Computed values

DFT (r2SCAN) predicts that hexagonal Ti<sub>2</sub>Se (space group P6<sub>3</sub>/mmc) (-3.6% biaxial strain in the (0001) plane, other dimensions held) has a softest optical mode frequency at q = 0 (negative if unstable) of 102.3 cm^-1.
DFT (r2SCAN) predicts that orthorhombic ordered CdS<sub>0.25</sub>Se<sub>0.5</sub>Te<sub>0.25</sub> (space group Pmm2) has a softest optical mode frequency at q = 0 (negative if unstable) of 32.59 cm^-1, a mean phonon thermal conductivity κ<sub>ph</sub> at a temperature of 300 K of 4.450 W/m·K and an average κ<sub>L</sub> at 300 K (isotopically pure) of 4.514 W/m·K.
rVV10 gives monoclinic Tl<sub>2</sub>Pb<sub>2</sub>S<sub>3</sub> (space group C2/m) (-2% biaxial strain in the (001) plane) a softest optical mode frequency at q = 0 (negative if unstable) of 36.07 cm^-1.
rVV10 predicts that monoclinic ordered SbSeBr<sub>0.75</sub>Cl<sub>0.25</sub> (space group Cm) has a softest optical mode frequency at q = 0 (negative if unstable) of 23.63 cm^-1.
hybrid DFT (HSE06) gives VAu3 (space group P4/mmm) (remark: not the ground state; doubtful) a softest optical mode frequency at q = 0 (negative if unstable) of 60.23 cm^-1.
vdW-DF3-opt2 predicts that GePTe3 (space group R-3) (+3% biaxial strain in the (0001) plane) has a softest optical mode frequency at q = 0 (negative if unstable) of 48.53 cm^-1.
DFT (r2SCAN) gives monoclinic ordered Ge<sub>0.4</sub>Si<sub>0.6</sub> (space group Cm) a softest optical mode frequency at q = 0 (negative if unstable) of 86.31 cm^-1.
DFT (PBEsol) gives tetragonal NbRuNiAl (space group I-4m2) a softest optical mode frequency at q = 0 (negative if unstable) of 154.9 cm^-1.
r2SCAN+D3(BJ) predicts that trigonal VWSe<sub>3</sub>Te (space group P3m1) has a softest optical mode frequency at q = 0 (negative if unstable) of 22.55 cm^-1.
hybrid DFT (HSE06) predicts that tetragonal YLuHgO<sub>2</sub> (space group I4mm) has a softest optical mode frequency at q = 0 (negative if unstable) of 64.23 cm^-1.
hybrid DFT (HSE06) gives tetragonal Ag<sub>2</sub>Cu (space group P4/nmm) a softest optical mode frequency at q = 0 (negative if unstable) of 60.33 cm^-1.
DFT (PBEsol) gives LuInGa2N4 (space group P3m1) a softest optical mode frequency at q = 0 (negative if unstable) of 50.53 cm^-1.
DFT (PBEsol) gives L12 VNi<sub>3</sub> (space group Pm-3m) a softest optical mode frequency at q = 0 (negative if unstable) of 208.8 cm^-1.
EAM (force field) predicts that cubic AuNi<sub>7</sub> (space group Fm-3m) has a softest optical mode frequency at q = 0 (negative if unstable) of 92.69 cm^-1.
optB88-vdW gives stannite Cu<sub>2</sub>ZnSiTe<sub>4</sub> (at 6 GPa) a softest optical mode frequency at q = 0 (negative if unstable) of 25.77 cm^-1.
DFT (r2SCAN) predicts that orthorhombic NbCuNi<sub>6</sub> (space group Cmmm) (at 8 GPa) has a softest optical mode frequency at q = 0 (negative if unstable) of 95.54 cm^-1.
DFT (r2SCAN) gives tetragonal YbPd<sub>2</sub>Si<sub>2</sub> (space group I4/mmm) (on the lattice of YbNi2Si2) a softest optical mode frequency at q = 0 (negative if unstable) of 132.0 cm^-1.
PET-OMat-S (machine-learned potential) gives hexagonal Zr<sub>3</sub>Ti<sub>3</sub>Ge<sub>2</sub>P (space group P-62m) a softest optical mode frequency at q = 0 (negative if unstable) of 142.7 cm^-1.
hybrid DFT (HSE06) gives tetragonal Ta<sub>4</sub>MoC<sub>4</sub> (space group I4/m) a softest optical mode frequency at q = 0 (negative if unstable) of 143.7 cm^-1.
DFT (PBEsol) gives hexagonal zinc oxide (space group P6<sub>3</sub>mc) (-0.5% biaxial strain in the (11-20) plane) a softest optical mode frequency at q = 0 (negative if unstable) of 29.53 cm^-1.
MACE-MPA-0 (machine-learned potential) gives tetragonal MoCo (space group P4/mmm) (on the lattice of MoIr) a softest optical mode frequency at q = 0 (negative if unstable) of 98.33 cm^-1.
r2SCAN+D3(BJ) predicts that Se2F (space group C2/m) has a softest optical mode frequency at q = 0 (negative if unstable) of 31.77 cm^-1.
GFN1-xTB (tight binding) gives α-Ti (space group P63/mmc) (+2.4% biaxial strain in the (10-10) plane, other dimensions held) a softest optical mode frequency at q = 0 (negative if unstable) of 144.0 cm^-1.
MACE-MPA-0 (machine-learned potential) gives Rb2AuBr3Cl (space group Amm2) a softest optical mode frequency at q = 0 (negative if unstable) of 39.88 cm^-1.
DFT (LDA) gives tetragonal ordered In<sub>0.5</sub>Al<sub>0.5</sub>Ge (space group P4/mmm) a softest optical mode frequency at q = 0 (negative if unstable) of 57.78 cm^-1.
DFT (PBEsol) predicts that trigonal CsLuCdBr<sub>6</sub> (space group P312) has a softest optical mode frequency at q = 0 (negative if unstable) of 29.58 cm^-1, a direction-averaged optical dielectric constant of 3.109, an isotropically averaged refractive index n(λ → ∞) of 1.763 and a signed birefringence (n<sub>ε</sub> − n<sub>ω</sub>) of -0.144.
Hartree-Fock gives trigonal ordered Rb<sub>0.5</sub>K<sub>2.5</sub>P (space group P3m1) (-1.5% biaxial strain in the (0001) plane) a softest optical mode frequency at q = 0 (negative if unstable) of 52.10 cm^-1.
PET-MAD-S 1.6+D3(BJ) (machine-learned potential) gives trigonal Hf<sub>2</sub>SnSe<sub>6</sub> (space group P-3m1) (+0.5% biaxial strain in the (0001) plane) a softest optical mode frequency at q = 0 (negative if unstable) of 17.83 cm^-1.
DFT (r2SCAN) gives rhombohedral In<sub>4</sub>AlN<sub>2</sub>As<sub>3</sub> (space group R3m) a softest optical mode frequency at q = 0 (negative if unstable) of 31.12 cm^-1.
rev-vdW-DF2 gives monoclinic AuNCO (space group P2<sub>1</sub>/m) a softest optical mode frequency at q = 0 (negative if unstable) of 54.30 cm^-1.
DFT (PBEsol) gives tetragonal BeLi<sub>2</sub>Cl<sub>4</sub> (space group I-42m) (on the lattice of BeLi2Br4) a softest optical mode frequency at q = 0 (negative if unstable) of 69.32 cm^-1, a direction-averaged optical dielectric constant of 2.333, an isotropically averaged refractive index n(λ → ∞) of 1.528 and a signed birefringence (n<sub>ε</sub> − n<sub>ω</sub>) of 0.017.
DFT (PBEsol) predicts that trigonal ordered HgSe<sub>0.625</sub>Te<sub>0.375</sub> (space group P3m1) (remark: metallic, and in good metals electrons carry most of the heat; the lattice part leaves out scattering by electrons, so may be too high) has a softest optical mode frequency at q = 0 (negative if unstable) of 11.94 cm^-1, a mean phonon thermal conductivity κ<sub>ph</sub> at a temperature of 300 K of 0.588 W/m·K, a lattice contribution to the thermal conductivity normal to the c axis at 300 K of 0.526 W/m·K, a c-axis phonon thermal conductivity κ<sub>ph</sub> at T = 300 K of 0.712 W/m·K and an average κ<sub>L</sub> at 300 K (isotopically pure) of 0.589 W/m·K.